DFT results

Ca<sub>3</sub>Fe<sub>2</sub>Zr<sub>2</sub>SiO<sub>12</sub> in I4<sub>1</sub>/acd was studied in r2SCAN+U, where its G-modulus equals 64.6 GPa, its Young's modulus E equals 166 GPa, its Poisson's ratio σ equals 0.28, its crystallographic density D<sub>x</sub> equals 4.19 g/cm^3, its bulk modulus equals 128 GPa and its universal anisotropy index (5G_V/G<sub>R</sub> + K<sub>V</sub>/K<sub>R</sub> − 6) equals 0.13.
Within r²SCAN, Y<sub>3</sub>ScP<sub>4</sub> in P2/c is found to have a G-modulus of 64.5 GPa, a Young's modulus E of 157 GPa, a Poisson's ratio σ of 0.22, a crystallographic density D<sub>x</sub> of 4.12 g/cm^3, a bulk modulus of 92.0 GPa and a universal anisotropy index (5G_V/G<sub>R</sub> + K<sub>V</sub>/K<sub>R</sub> − 6) of 0.34.
Within r2SCAN+U, MoO(SO<sub>4</sub>) in P-1 is found to have a G-modulus of 48.2 GPa, a Young's modulus E of 116 GPa, a Poisson's ratio σ of 0.21, a crystallographic density D<sub>x</sub> of 3.93 g/cm^3, a bulk modulus of 45.3 GPa and a universal anisotropy index (5G_V/G<sub>R</sub> + K<sub>V</sub>/K<sub>R</sub> − 6) of 4.3.
SrPd4Si4 in I4/m was studied in r²SCAN, where its G-modulus equals 41.0 GPa, its Young's modulus E equals 110 GPa, its Poisson's ratio σ equals 0.34, its crystallographic density D<sub>x</sub> equals 6.48 g/cm^3, its bulk modulus equals 117 GPa and its universal anisotropy index (5G_V/G<sub>R</sub> + K<sub>V</sub>/K<sub>R</sub> − 6) equals 2.1.
Zn<sub>4</sub>In<sub>2</sub>O<sub>7</sub> in P6<sub>3</sub>/mmc was studied in r²SCAN, where its G-modulus equals 48.0 GPa, its Young's modulus E equals 130 GPa, its Poisson's ratio σ equals 0.36, its crystallographic density D<sub>x</sub> equals 6.11 g/cm^3, its bulk modulus equals 150 GPa and its universal anisotropy index (5G_V/G<sub>R</sub> + K<sub>V</sub>/K<sub>R</sub> − 6) equals 0.30.
CaYIr<sub>2</sub>Ga in Imm2 was studied in r²SCAN, where its G-modulus equals 44.5 GPa, its Young's modulus E equals 118 GPa, its Poisson's ratio σ equals 0.33, its crystallographic density D<sub>x</sub> equals 9.61 g/cm^3, its bulk modulus equals 113 GPa and its universal anisotropy index (5G_V/G<sub>R</sub> + K<sub>V</sub>/K<sub>R</sub> − 6) equals 0.60.
α-La<sub>3</sub>Al<sub>11</sub> was studied in r²SCAN, where its G-modulus equals 52.1 GPa, its Young's modulus E equals 126 GPa, its Poisson's ratio σ equals 0.21, its crystallographic density D<sub>x</sub> equals 4.03 g/cm^3, its bulk modulus equals 73.6 GPa and its universal anisotropy index (5G_V/G<sub>R</sub> + K<sub>V</sub>/K<sub>R</sub> − 6) equals 0.20.
Within r²SCAN, Ca<sub>2</sub>Zn<sub>15</sub>In<sub>2</sub> in R-3m is found to have a G-modulus of 47.1 GPa, a Young's modulus E of 117 GPa, a Poisson's ratio σ of 0.24, a crystallographic density D<sub>x</sub> of 6.72 g/cm^3, a bulk modulus of 75.2 GPa and a universal anisotropy index (5G_V/G<sub>R</sub> + K<sub>V</sub>/K<sub>R</sub> − 6) of 0.03.